a-InGaZnO4 model prepared by cooling at 3 K/ps, O atom (bonded to 1 Ga and 3 Zn at 1.84 to 2.10 Å), quenched structure 3, no defects by r2SCAN meta-GGA (remark: such values missed their lab check; a learned potential made the glass) => quadrupole coupling C_Q of ¹⁷O -2.86 MHz, field-gradient asymmetry η 0.17